Computed values

Q: What does GGA-PBEsol give for Sn3GeTe4 (P2/c) (+1.5% strain applied along the [001] axis)?
A: The reflectivity at 589 nm is 76.86 %, the refractive index n (λ = 589 nm) is 2.822, the extinction coefficient κ (λ = 589 nm) is 5.845, the refractive index n (λ = 193 nm) is 1.427 and the extinction coefficient κ (λ = 193 nm) is 2.109.

Task: estimate the optB86b-vdW+U result for Cu2HgSnS2Se2 (P1) (4 GPa).
Answer: reflectivity at 589 nm 30.26 %, refractive index n (λ = 589 nm) 3.146, extinction coefficient κ (λ = 589 nm) 0.925, refractive index n (λ = 193 nm) 1.950 and extinction coefficient κ (λ = 193 nm) 1.809

Q: What does LAK give for NbW4Mo5 (P4/mmm)?
A: The reflectivity at 589 nm is 54.04 %, the refractive index n (λ = 589 nm) is 3.503, the extinction coefficient κ (λ = 589 nm) is 3.196, the refractive index n (λ = 193 nm) is 1.159 and the extinction coefficient κ (λ = 193 nm) is 3.481.

Q: What does rev-vdW-DF2 give for InSc2AlO5 (P3m1)?
A: The reflectivity at 589 nm is 9.919 %, the refractive index n (λ = 589 nm) is 1.511, the extinction coefficient κ (λ = 589 nm) is 0.636, the refractive index n (λ = 193 nm) is 2.058 and the extinction coefficient κ (λ = 193 nm) is 1.450.

Q: What does r²SCAN give for BaIrPb (P4/nmm) (4 GPa)?
A: The reflectivity at 589 nm is 51.50 %, the refractive index n (λ = 589 nm) is 2.913, the extinction coefficient κ (λ = 589 nm) is 2.952, the refractive index n (λ = 193 nm) is 1.802 and the extinction coefficient κ (λ = 193 nm) is 2.032.

Q: What does GGA-PBEsol give for Nb3MoRu2 (P4/mmm) (+1.5% strain applied along the [001] axis)?
A: The reflectivity at 589 nm is 66.33 %, the refractive index n (λ = 589 nm) is 4.143, the extinction coefficient κ (λ = 589 nm) is 4.771, the refractive index n (λ = 193 nm) is 0.914 and the extinction coefficient κ (λ = 193 nm) is 3.069.

Q: What does r²SCAN give for Mn2Au5 (C2/m) (magnetic moments reversed on every other (010) plane)?
A: The reflectivity at 589 nm is 59.43 %, the refractive index n (λ = 589 nm) is 2.250, the extinction coefficient κ (λ = 589 nm) is 3.409, the refractive index n (λ = 193 nm) is 1.184 and the extinction coefficient κ (λ = 193 nm) is 1.566.

Task: estimate the GGA-PBEsol result for CsAgBr2F (I4/mmm).
Answer: reflectivity at 589 nm 10.18 %, refractive index n (λ = 589 nm) 1.247, extinction coefficient κ (λ = 589 nm) 0.710, refractive index n (λ = 193 nm) 2.078, extinction coefficient κ (λ = 193 nm) 0.444 and lowest optical phonon frequency at Γ (imaginary shown as negative) -43.02 1/cm

Q: What does GGA-PBEsol give for In4PN2Sb (I-4)?
A: The reflectivity at 589 nm is 38.51 %, the refractive index n (λ = 589 nm) is 3.537, the extinction coefficient κ (λ = 589 nm) is 1.557, the refractive index n (λ = 193 nm) is 1.630 and the extinction coefficient κ (λ = 193 nm) is 2.205.

Task: estimate the GGA-PBEsol result for Ta4FeP (P4/mcc) (under biaxial strain of +2.4% in the (001) plane, other dimensions fixed).
Answer: reflectivity at 589 nm 57.29 %, refractive index n (λ = 589 nm) 4.445, extinction coefficient κ (λ = 589 nm) 3.462, refractive index n (λ = 193 nm) 1.821 and extinction coefficient κ (λ = 193 nm) 2.700

Task: estimate the r²SCAN result for Ba3Tl2O6 (I4/mmm) (on the lattice of Ba3In2O6).
Answer: reflectivity at 589 nm 16.21 %, refractive index n (λ = 589 nm) 2.299, extinction coefficient κ (λ = 589 nm) 0.303, refractive index n (λ = 193 nm) 2.140 and extinction coefficient κ (λ = 193 nm) 0.920

Q: What does TPSS give for B2 TiRu (Pm-3m) (-1.5% strain applied along the [111] axis)?
A: The reflectivity at 589 nm is 60.59 %, the refractive index n (λ = 589 nm) is 5.605, the extinction coefficient κ (λ = 589 nm) is 3.643, the refractive index n (λ = 193 nm) is 0.845 and the extinction coefficient κ (λ = 193 nm) is 2.796.